DFT-r2SCAN predicts that a RhLaGe3(100) slab (space group I4mm) (slab thickness = 4.4 Å) has a N(E) within ~0.2 eV of E_F of 0.641 states/eV per atom.
DFT-r2SCAN predicts that a film with its surfaces parallel to the (010) planes of CrAs (approximately 7 Å thick, with P on the outermost As sites) has a N(E) within ~0.2 eV of E_F of 0.382 states/eV per atom, a spin polarization P close to the Fermi level of 78.01 % and a max. atomic spin moment m_s of 3.330 μ_B.
DFT-r2SCAN gives delta1-MoN a N(E) within ~0.2 eV of E_F of 0.540 states/eV per atom and an average electron speed at the Fermi level of 6.373 10⁵ m/s.
RPBE gives a L12 Ni3Mn(111) slab (space group Pm-3m) (slab thickness = 8.2 Å) a N(E) within ~0.2 eV of E_F of 1.009 states/eV per atom, a spin polarization P close to the Fermi level of -36.99 % and a max. atomic spin moment m_s of 3.572 μ_B.
DFT-r2SCAN predicts that a SiC(100) slab (space group Ama2) (slab thickness = 5.7 Å) has a N(E) within ~0.2 eV of E_F of 0.305 states/eV per atom.
DFT-r2SCAN predicts that a film with its surfaces parallel to the (11-20) planes of VB2 (~8 Å thick) has a N(E) within ~0.2 eV of E_F of 0.325 states/eV per atom.
DFT (LDA) predicts that a Ta(111) slab (space group Im-3m) (slab thickness = 10.4 Å) has a N(E) within ~0.2 eV of E_F of 1.098 states/eV per atom.
rev-vdW-DF2 gives a sheet of SnSi2C3 (space group Imm2) (1 layer) a N(E) within ~0.2 eV of E_F of 0.209 states/eV per atom.
DFT-PBE predicts that a BiAu2InSb2(11-20) slab (space group R3m) (slab thickness = 7.0 Å) has a N(E) within ~0.2 eV of E_F of 0.440 states/eV per atom.
vdW-DF-cx predicts that a rutile CrO2(100) slab (slab thickness = 4.4 Å) has a N(E) within ~0.2 eV of E_F of 0.356 states/eV per atom, a spin polarization P close to the Fermi level of 100 % and a max. atomic spin moment m_s of 2.039 μ_B.
rev-vdW-DF2 predicts that a CrMoC2(10-10) slab (space group P-3m1) (slab thickness = 7.3 Å) (remark: doubtful) has a N(E) within ~0.2 eV of E_F of 0.544 states/eV per atom.
DFT-PBEsol predicts that an AuRuGe2(100) slab (space group Pmn21) (slab thickness = 5.5 Å) has a N(E) within ~0.2 eV of E_F of 0.552 states/eV per atom.